compound & system & method & remark & result \\
\hline
(010) surface of ferroelectric orthorhombic Hf$_{0.5}$Zr$_{0.5}$O$_2$ (Pca2_1) & polar axis c, with water at a chemical potential of -1.5 eV from a free molecule's energy at 0 K, lowest termination found & r2SCAN+rVV10 & not checked against measurements & water coverage 7.5 H2O per nm² \\
the reaction Mo(PhMe)2(g) + 6 CH3CH(CH3)OH(g) → Mo(s) + 6 CH3C(CH3)O(g) + 14/3 CH3CHCH2(g) & - & optB88-vdW//rev-vdW-DF2 & this method missed its lab check, putting depositions too far uphill & ZPE-uncorrected reaction energy (electronic energies only) 2.17 eV; ΔG at 200 °C with each gas at 1 bar -2.31 eV; ΔG at 300 °C with each gas at 1 bar -3.13 eV; ΔG at 400 °C with each gas at 1 bar -3.95 eV \\
Ti impurity at the hcp Ru (10$\bar{1}$1)[1$\bar{2}$10] symmetric tilt GB & substitutional at Ru site, 1.52 solute atoms/nm² & r²SCAN & - & shortest Ti–Ru interatomic distance 2.62 Å; Q$_{Bader}$ of solute Ti 1.47 e; GB expansion along the plane normal, referenced to the clean GB 0.02 Å \\
missing O atom with H added, near the boundary of amorphous Al$_2$O$_3$ on amorphous InGaZn$_4$O$_7$ & z = 6.4 Å into amorphous InGaZn$_4$O$_7$, with z = 0 at interface 1 & HSE06 & one site in one model; the glass itself may hold the carrier; the passivant doesn't stay bonded at the defect; includes a wider rearrangement of the stack; this method missed its lab check & +3/+1 trap level above the valence band edge of amorphous InGaZn$_4$O$_7$ 2.01 eV \\
reaction MoO(OH)N* → MoO2N* + H* on β-Mo2N(001) & - & non-spin-polarized r2SCAN+rVV10//rev-vdW-DF2 & the same calculation in rev-vdW-DF2 missed its lab check; these minima needn't be the lowest & intrinsic forward barrier from the minimum immediately before the transition state 1.018 eV; reverse reaction barrier, E$_b$,rev, from the minimum reached by downhill relaxation from the TS to the product side 0.716 eV \\
Si$_2$Cl$_6$(ads) → SiCl$_2$SiCl$_3$(ads) + Cl(ads) on NiSi(111) with mixed Ni/Si termination & - & harmonic transition-state theory on RPBE//rev-vdW-DF2 & the reactant is unbound in this method, so this means little & log10(k$_1$/s⁻¹), forward step, T = 200 °C 3.1; log10(k$_1$/s⁻¹), forward step, T = 300 °C 4.7; log10(k$_1$/s⁻¹), forward step, T = 400 °C 5.9 \\
wurtzite GaN alloyed with La at 8.33% of the cation sites & (0001)-oriented film at -2% biaxial strain, single Ga$_{44}$La$_4$N$_{48}$ special quasirandom structure, lowest unconstrained polarization-switching path found for 48 formula units & HSE06 on r2SCAN+rVV10 geometries & - & theoretical energy gap (at the transition state) 2.81 eV \\
gaseous RuOCl3 & name: trichlorooxoruthenium & ωB97X-D3(BJ) & - & zero-point energy E$_{ZP}$ 0.191 eV; lowest harmonic frequency 80 cm^-1; maximum harmonic vibrational wavenumber 1071 cm^-1 \\
aqueous reaction of water with the SiCN model cluster Si(OH)$_3$-NHCH$_3$ that breaks the Si–N bond & neat H₂O, associative path, 3 added explicit H₂O & r2SCAN-D4/SMD//B3LYP-D4 & this method missed its lab check; in ωB97M-V/SMD it lies below a neighboring minimum, so is no barrier from that side & Gibbs free energy difference ΔG at 25 °C of transition state 1 (Si-O formation accompanied by H transfer) with respect to the sum of the isolated reactants 30.7 kJ mol⁻¹; Gibbs free energy of TS2 (2 H transfers) relative to the separated reactants at 25 °C 22.1 kJ mol⁻¹ \\
organosilicate glass (SiCOH) with 25% of its bridges as Si-CH$_2$-Si (Si$_{32}$C$_{16}$O$_{48}$H$_{32}$ model) & one NH3 molecule & transition-state theory on PBE0-D3(BJ) on r2SCAN+rVV10 geometries & not checked against measurements; the glass is a bond-switching model; may hold only below about 10^4 Pa; uncertain by an order of magnitude or more; a real film may be far more permeable; in some cells a lower path may be missing, or the top is approximate, as no saddle converged, or what the saddle joins is unconfirmed & log10 P (P in mol m⁻¹ s⁻¹ Pa⁻¹, dilute gas, 25 °C, median of 5 cells) -21.2 \\
pseudomorphic Co/Ni(111) & - & RPBE & the same calculation in r2SCAN+rVV10 missed its lab check on wetting; the program warned about an electronic state & per-atom energy of deposited monolayer 1 relative to the unstrained bulk metal (negative if the film wets the substrate) 0.10 eV; ΔE per atom for adding monolayer 2 from unstrained bulk metal -0.08 eV; ΔE per atom for adding monolayer 3 from unstrained bulk metal 0.04 eV; Δγ = (E$_{ML}$/sub − E$_{sub}$ − N E$_{bulk}$)/A 0.31 J/m²; −E$_{ads}$ per atom for the first monolayer, relative to free atoms (positive = bound) 4.25 eV \\
gaseous Si(iPr)F2 & name: difluoro(isopropyl)silicon & CCSD(T)//ωB97X-D3(BJ) & - & AEA 1.70 eV \\